At the r2SCAN+rVV10 level, MoTeS (P6$_{3}$mc, hexagonal) shows a Mo 4d electron count per atom (filled states) of 5.3, an occupied Mo 4d band center relative to the valence band maximum of -3.10 eV, a Te 5s electron count per atom (filled states) of 1.8, an occupied Te 5s band center relative to the valence band maximum of -11.77 eV, a Te 5p electron count per atom (filled states) of 4.0 and an occupied Te 5p band center relative to the valence band maximum of -3.70 eV.
At the r²SCAN level, La$_{4}$AuZn (Pnma, orthorhombic) shows a volume per atom of 30.7 Å³/atom.
At the r²SCAN level, Rb$_{3}$Rh$_{2}$O$_{6}$ (R$\bar{3}$, rhombohedral) shows a computed width of the forbidden gap in the insulating spin sub-band of 2.71 eV.
At the r²SCAN level, the 121Sb Mössbauer spectrum of SrPd4SbAs2 (P4/mmm) shows a chemical isomer shift of antimony with respect to InSb of 1.44 mm/s, an antimony nuclear quadrupole coupling e²Qq of -3.17 mm/s, a principal component of the electric field gradient at the antimony site of 7.23 ×10²¹ V/m² and a η$_{Q}$(Sb) of 0.00.